{"compound": "alpha-Sr2CrO4", "space_group": "I4/mmm", "system": "spins parallel", "method": "r²SCAN-L", "total magnetic moment per atom [μ_B/atom]": 0.29}
{"compound": "CoNi3", "space_group": "P63/mmc", "system": "-1.2% biaxial strain in the (0001) plane", "method": "HISS", "remark": "doubtful: the run may have ended in a false, metastable or unconverged electronic or spin state", "total magnetic moment per atom [μ_B/atom]": 1.06, "lab value": "unstrained Co0.25Ni0.75 (alloy, Fm-3m): saturation moment per atom 0.89 μB"}
{"compound": "Co2Fe4GeSi", "space_group": "P-4m2", "system": "+4.5% shear strain between [001] and [100]", "method": "optPBE-vdW", "total magnetic moment per atom [μ_B/atom]": 1.24}
{"compound": "Ni5Ge", "space_group": "Cmmm", "method": "optPBE-vdW", "total magnetic moment per atom [μ_B/atom]": 0.11}
{"compound": "Se8TaTi2V", "space_group": "P-1", "method": "HSE", "total magnetic moment per atom [μ_B/atom]": 0.17}
{"compound": "AlCrGaInO6", "space_group": "R3", "system": "spins 120° spiral", "method": "HISS", "total magnetic moment per atom [μ_B/atom]": 0.00}
{"compound": "Cr4MnW", "space_group": "Pmma", "method": "GGA-PBEsol", "total magnetic moment per atom [μ_B/atom]": 0.45}
{"compound": "Co4FeHf", "space_group": "F-43m", "method": "HISS", "total magnetic moment per atom [μ_B/atom]": 1.43}
{"compound": "F6InNiTl", "space_group": "P312", "system": "on the lattice of TlNiGaF6", "method": "TPSS", "total magnetic moment per atom [μ_B/atom]": 0.22}
{"compound": "Mn2Sc", "space_group": "Fd-3m", "method": "PBEsol+SOC", "remark": "doubtful", "total magnetic moment per atom [μ_B/atom]": 0.11}
{"compound": "CoPd5", "space_group": "C2/m", "method": "GGA-PBEsol", "total magnetic moment per atom [μ_B/atom]": 0.64}
{"compound": "Mo2O12Y5", "space_group": "C2/m", "system": "+3% uniaxial strain along [100]", "method": "rMS-RPBEl", "total magnetic moment per atom [μ_B/atom]": 0.05}
{"compound": "FePd", "space_group": "R-3m", "method": "r²SCAN", "total magnetic moment per atom [μ_B/atom]": 1.65, "lab value": "FePd (disordered fcc, Fm-3m): saturation moment per atom 1.5 μB (298 K, atomically disordered)"}
{"compound": "HfTa2TiO8", "space_group": "P2/m", "system": "at 7.5 GPa", "method": "GGA-PBEsol", "total magnetic moment per atom [μ_B/atom]": 0.10}
{"compound": "CrH6Rb3", "space_group": "Fm-3m", "method": "PBEsol+SOC", "total magnetic moment per atom [μ_B/atom]": 0.30}
{"compound": "Al2CoLa", "space_group": "Cmcm", "method": "GGA-PBE", "total magnetic moment per atom [μ_B/atom]": 0.00}
{"compound": "wolframite-type MoNiO4", "system": "+1.6% uniaxial strain along [010]", "method": "M06-SX", "total magnetic moment per atom [μ_B/atom]": 0.33}
{"compound": "MnPt2Sb", "space_group": "I4/mmm", "system": "on the lattice of MnRh2Sb", "method": "HSE", "total magnetic moment per atom [μ_B/atom]": 1.12}
{"compound": "Fe3SiW2", "space_group": "P63/mmc", "system": "spins up-up-down", "method": "WC", "total magnetic moment per atom [μ_B/atom]": 0.14}
{"compound": "Ag14CoIr", "space_group": "Cmmm", "method": "r²SCAN", "total magnetic moment per atom [μ_B/atom]": 0.13}
{"compound": "Al2CoPt", "space_group": "P21", "system": "+1.5% uniaxial strain along [100]", "method": "mBEEF", "total magnetic moment per atom [μ_B/atom]": 0.26}
{"compound": "Ga2Mn3Si", "space_group": "Cmmm", "method": "OFR2", "total magnetic moment per atom [μ_B/atom]": 1.22}
{"compound": "awaruite (FeNi3)", "system": "+1.5% biaxial strain in the (111) plane", "method": "rMS-RPBEl", "total magnetic moment per atom [μ_B/atom]": 1.30, "lab value": "unstrained FeNi3 (Cu3Au type, Pm-3m): saturation moment per atom 1.2 μB (0 K, ordered state)"}
{"compound": "FePt2Ni", "space_group": "P4/mmm", "system": "-0.75% biaxial strain in the (001) plane", "method": "r²SCAN+SOC", "total magnetic moment per atom [μ_B/atom]": 1.26}
{"compound": "FeGaRh2", "space_group": "P4/mmm", "method": "r²SCAN+rVV10", "total magnetic moment per atom [μ_B/atom]": 1.11}
{"compound": "Ag2Cs2MgMnS4", "space_group": "C222", "method": "HSE", "total magnetic moment per atom [μ_B/atom]": 0.50}
{"compound": "AlNa2NiO4", "space_group": "P2/m", "system": "at 4 GPa", "method": "GGA-PBEsol", "remark": "not the ground state", "total magnetic moment per atom [μ_B/atom]": 0.00}
{"compound": "Ti2FeN", "space_group": "P63/mmc", "method": "TM", "total magnetic moment per atom [μ_B/atom]": 0.23}
{"compound": "RbCuGaF6", "space_group": "P312", "method": "MS-B86bl", "total magnetic moment per atom [μ_B/atom]": 0.11}
{"compound": "FePb4", "space_group": "P4/mcc", "system": "on the lattice of FeSn4", "method": "r²SCAN", "total magnetic moment per atom [μ_B/atom]": 0.42}
{"compound": "BrCsFeI2", "space_group": "C2/m", "system": "spins up-up-down", "method": "mTASK", "total magnetic moment per atom [μ_B/atom]": 0.27}
{"compound": "pyrochlore Lu2O7V2", "method": "vdW-DF2", "total magnetic moment per atom [μ_B/atom]": 0.18, "lab value": "saturation moment per atom 0.169 μB (pyrochlore, 4.2 K)"}